[GGA-PBEsol] D022 Pt3V, (100) facet, 7.7 Å slab: net magnetization = 0.19 Bohr magnetons per atom
[HSE] CdInAlO4 (R3m), (11-20) surface, 5.0 Å film: calculated lowest direct bandgap = 2.264 eV
[r²SCAN] NbHfO4 (I41/a, No. 88), (001) facet, 7.8 Å slab: surface energy = 1.22 J m⁻²
[GGA-PBEsol] InScYN3 (I4mm, No. 107), (110) facet, 4.7 Å slab: IP = 3.61 eV
[GGA-PBE] wurtzite ZnSe (P63mc), (10-10) surface, 7.0 Å film: IP = 5.72 eV; vs experiment: ZnSe (F-43m): ionisation energy = 6.82 eV (vacuum-cleaved surface)
[MACE-MPA-0 (machine-learned potential)] ordered InP0.25As0.25Sb0.5 (P3m1, No. 156), Sb(As)^{0}, biaxial ε∥ = -0.75%, (0001) plane in the ordered lattice's basis, cell size 32 atoms, μi at pure-element values: defect formation energy = 0.42 eV
[GGA-PBEsol] 1H-AlCaSi, (11-20) facet, 8.4 Å slab (remark: doubtful: it includes the strain energy of another functional's geometry): surface energy = 1.14 J m⁻²
[GGA-PBE] monoclinic ZrO2 (P21/c, No. 14), Va(O)^{0} (3-fold site), supercell of 24 atoms, under oxygen-rich conditions: defect formation energy = 6.08 eV
[GGA-PBEsol] Fe2WHf (P4/mmm, No. 123), (110) facet, 4.2 Å slab (remark: doubtful): electronic DOS in a window of about ±0.2 eV centered on the Fermi energy = 0.865 states/eV per atom
[PBE+D3(BJ)] 1T-VTe2 (P-3m1), sheet, 5 layers: electronic DOS in a window of about ±0.2 eV centered on the Fermi energy = 0.658 states/eV per atom, spin polarisation in the vicinity of the Fermi level = -2.64 %, largest on-site spin moment = 0.694 μB
[WC] GeSiCSn (P3m1, No. 156), (11-20) facet, 7.4 Å slab: electron affinity χ = 4.34 eV
[RPBE] GaAu, (001)-oriented slab, roughly 13 angstroms thick: calculated bandgap = 0.00 eV
[r²SCAN] dhcp Al, (0001) facet, 11.6 Å slab: work function φ = 4.16 eV; vs experiment: Al (Fm-3m): work function = 4.1 eV (gate electrode metal)
[GGA-PBEsol] beta-tin Si, (001) facet, 6.6 Å slab: work function φ = 4.33 eV; vs experiment: Si (Fd-3m): work function = 4.85 eV (single crystal, (001) face, 2x1 reconstructed clean surface)
[GGA-PBEsol] ordered ZnS0.25Se0.5Te0.25 (P3m1, No. 156): lattice parameter a = 4.006 Å, c-axis lattice parameter = 13.17 Å, crystal density = 5.253 g/cc, average nearest-neighbor distance = 2.421 Å, minimum interatomic distance = 2.310 Å
[HSE06@PBE] BiSbTe3 (R3m, No. 160), ultrathin sheet, thickness of 2 layers: calculated lowest direct bandgap = 0.720 eV
[PBE+D3(BJ)] PtHfSSe3 (Pm, No. 6), ultrathin sheet, thickness of 2 layers: energy of cleavage = 0.52 J m⁻²
[r²SCAN] alpha-GaN, (10-10) facet, 5.6 Å slab: calculated bandgap = 2.15 eV; vs experiment: bulk GaN (hexagonal, P63mc): band gap = 3.4 eV
[GGA-PBEsol] ordered Sn0.25Ge0.75 (P3m1, No. 156), (11-20) facet, 6.2 Å film with H-terminated surfaces: electron affinity χ = 3.23 eV
[SevenNet-l3i5+D3(BJ) (machine-learned potential)] WMoS4 (C2/m), sheet, 1 layer: formation energy from the elements = -0.90 eV per atom
[GGA-PBE] Sn4Cu (Ccce, No. 68), (010) facet, 6.0 Å slab: surface energy = 0.30 J m⁻²
[r²SCAN] ordered GaP0.8As0.2 (R3m, No. 160), (11-20) facet, 5.8 Å slab: electron affinity χ = 4.97 eV
[PW91] Fe, (111)-oriented slab, roughly 8 angstroms thick: work function φ = 3.92 eV
[PET-OMat-S (machine-learned potential)] ZnCdPb2SnSe5 (Cm, No. 8): cell volume per atom = 27.0 Å³ per atom
[GGA-PBE] Si2CGe (P3m1, No. 156), B(C) (site 2 of 2), doped with 12.5% boron: lattice parameter a = 3.491 Å, c-axis lattice parameter = 11.95 Å, mean distance between the dopant and its 4 nearest neighbours = 2.062 Å, relative change in volume per atom = 1.034 %
[r²SCAN] CuYAs2 (P4/nmm, No. 129), Ga(As) (4-fold site), 1 out of 16 (remark: doubtful: it includes the strain energy of another functional's geometry): ΔE_sub = 1.59 eV
[PBE+D3(BJ)] NiPtO4 (C2/m, No. 12), ultrathin sheet, 1-layer: IP = 7.34 eV
[r²SCAN] TlAgSe (Pnma, No. 62), (010) facet, 6.9 Å slab: IP = 4.90 eV
[LDA] Na2Bi2SeS3 (Imm2) (remark: doubtful: the k-points may have missed a band edge, or a crossing of bands): electron effective mass m* = 0.11 m0
[r2SCAN+D3(BJ)] β-GaSe (P63/mmc, No. 194), C(Ga), 1 out of 16 (remark: doubtful): ΔE_sub = 5.13 eV
[r²SCAN] Al3Lu (P63/mmc, No. 194), Pb(Al), 1 out of 18: lattice parameter a = 6.171 Å, c-axis lattice parameter = 4.600 Å, mean distance between the dopant and its 12 nearest neighbours = 3.040 Å, relative change in volume per atom = 2.946 %
[GGA-PBEsol] ZnCdMgO3 (P21, No. 4), Va(O)^{0} (next to 1 Cd, 1 Mg and 2 Zn), 24 atoms per supercell: calculated largest spacing between adjacent energy levels near the Fermi level = 1.048 eV, calculated highest occupied to lowest unoccupied eigenvalue gap = 1.048 eV